According to DFT-r2SCAN, yttrium magnesium hafnium oxide (Y$_2$MgHfO$_6$) [P2$_1$/c] has an Y 4d orbital occupancy per atom of 1.2, an occupied Y 4d band center relative to the valence band maximum of -2.29 eV, a Hf 5d orbital occupancy per atom of 1.7, an occupied Hf 5d band center relative to the valence band maximum of -2.76 eV, an O 2p orbital occupancy per atom of 5.0 and an occupied O 2p band center relative to the valence band maximum of -1.69 eV.
At the r²SCAN+rVV10 level, cesium cerium selenide (CsCe$_2$Se$_6$) [Immm] shows a Cs 5p orbital occupancy per atom of 6.0, a mean energy of the filled cesium 5p states measured from the Fermi level of -8.90 eV, a Ce 5d orbital occupancy per atom of 2.0, a Ce 4f orbital occupancy per atom of 1.1, a mean energy of the filled cerium 4f states measured from the Fermi level of -0.83 eV and a Se 4p orbital occupancy per atom of 4.4.
According to DFT-r2SCAN, Sc$_5$NS$_4$ [I4/m] has a Sc 3d orbital occupancy per atom of 1.7, a mean energy of the filled scandium 3d states measured from the Fermi level of -3.33 eV, a N 2p orbital occupancy per atom of 4.2, a mean energy of the filled nitrogen 2p states measured from the Fermi level of -4.35 eV, a S 3p orbital occupancy per atom of 4.8 and a mean energy of the filled sulfur 3p states measured from the Fermi level of -5.51 eV.
According to DFT-r2SCAN, iron nickel arsenide (FeNiAs$_6$) [C2/m] has a Fe 3d orbital occupancy per atom of 7.1, a mean energy of the filled iron 3d states measured from the Fermi level of -1.62 eV, a Ni 3d orbital occupancy per atom of 8.7, a mean energy of the filled nickel 3d states measured from the Fermi level of -2.96 eV, an As 4s orbital occupancy per atom of 1.7 and a mean energy of the filled arsenic 4s states measured from the Fermi level of -11.15 eV.
At the DFT-r2SCAN level, yttrium iron germanide (YFe$_4$Ge$_6$) [I$\bar{4}$2m] shows a Ge 4p orbital occupancy per atom of 2.7 and a mean energy of the filled germanium 4p states measured from the Fermi level of -3.62 eV.
According to DFT-r2SCAN, BaPdO3 [P63cm] has a Ba 5p orbital occupancy per atom of 5.9, an occupied Ba 5p band center relative to the valence band maximum of -11.11 eV, a Pd 4d orbital occupancy per atom of 7.9, an occupied Pd 4d band center relative to the valence band maximum of -3.87 eV, an O 2p orbital occupancy per atom of 5.0 and an occupied O 2p band center relative to the valence band maximum of -2.64 eV.
According to DFT-r2SCAN, melilite-type Ba$_2$ZnGe$_2$O$_7$ has a Ge 4p orbital occupancy per atom of 1.0, an occupied Ge 4p band center relative to the valence band maximum of -3.57 eV, an O 2p orbital occupancy per atom of 5.2 and an occupied O 2p band center relative to the valence band maximum of -1.92 eV.
At the r²SCAN+U level, CaNi2O4 [C2/c] shows a Ni 3d orbital occupancy per atom of 8.1, an occupied Ni 3d band center relative to the valence band maximum of -3.44 eV, an O 2p orbital occupancy per atom of 5.1 and an occupied O 2p band center relative to the valence band maximum of -2.86 eV.
At the DFT-r2SCAN level, SrAu2Sn [P63/mmc] shows an Au 5d orbital occupancy per atom of 9.8, a mean energy of the filled gold 5d states measured from the Fermi level of -4.56 eV, a Sn 5s orbital occupancy per atom of 1.7, a mean energy of the filled tin 5s states measured from the Fermi level of -7.34 eV, a Sn 5p orbital occupancy per atom of 3.3 and a mean energy of the filled tin 5p states measured from the Fermi level of -2.85 eV.
According to r²SCAN+rVV10, strontium bismuth antimonide (Sr$_8$Bi$_5$Sb) [I$\bar{4}$] has a Sb 5p orbital occupancy per atom of 4.8 and a mean energy of the filled antimony 5p states measured from the Fermi level of -1.09 eV.
According to r²SCAN+rVV10, CHCuN7 [P212121] has a Cu 3d orbital occupancy per atom of 9.3, an occupied Cu 3d band center relative to the valence band maximum of -2.37 eV, a C 2p orbital occupancy per atom of 2.6, an occupied C 2p band center relative to the valence band maximum of -6.43 eV, a N 2p orbital occupancy per atom of 3.3 and an occupied N 2p band center relative to the valence band maximum of -5.13 eV.
At the r²SCAN+rVV10 level, Ca(ClO2)2 [Ccce] shows a Cl 3p orbital occupancy per atom of 3.5, an occupied Cl 3p band center relative to the valence band maximum of -5.65 eV, an O 2p orbital occupancy per atom of 4.7 and an occupied O 2p band center relative to the valence band maximum of -3.81 eV.
At the DFT-r2SCAN level, intermetallic Sr$_2$YPt$_9$ [R$\bar{3}$m] shows an Y 4d orbital occupancy per atom of 1.8, a mean energy of the filled yttrium 4d states measured from the Fermi level of -3.25 eV, a Pt 5d orbital occupancy per atom of 9.1 and a mean energy of the filled platinum 5d states measured from the Fermi level of -3.31 eV.
At the DFT-r2SCAN level, intermetallic YScNiCu [F$\bar{4}$3m] shows an Y 4d orbital occupancy per atom of 2.5, a mean energy of the filled yttrium 4d states measured from the Fermi level of -2.18 eV, a Sc 3d orbital occupancy per atom of 1.8, a mean energy of the filled scandium 3d states measured from the Fermi level of -1.87 eV, a Ni 3d orbital occupancy per atom of 8.9 and a mean energy of the filled nickel 3d states measured from the Fermi level of -1.86 eV.
According to DFT-r2SCAN, intermetallic PdCu$_3$Au$_4$ [P4/mmm] has a Pd 4d orbital occupancy per atom of 9.5, a mean energy of the filled palladium 4d states measured from the Fermi level of -2.16 eV, a Cu 3d orbital occupancy per atom of 9.8, a mean energy of the filled copper 3d states measured from the Fermi level of -2.49 eV, an Au 5d orbital occupancy per atom of 9.7 and a mean energy of the filled gold 5d states measured from the Fermi level of -4.62 eV.
At the DFT-r2SCAN level, intermetallic ScZrAg$_2$ [P4mm] shows a Sc 3d orbital occupancy per atom of 1.9, a mean energy of the filled scandium 3d states measured from the Fermi level of -1.15 eV, a Zr 4d orbital occupancy per atom of 3.2, a mean energy of the filled zirconium 4d states measured from the Fermi level of -1.25 eV, an Ag 4d orbital occupancy per atom of 9.8 and a mean energy of the filled silver 4d states measured from the Fermi level of -5.27 eV.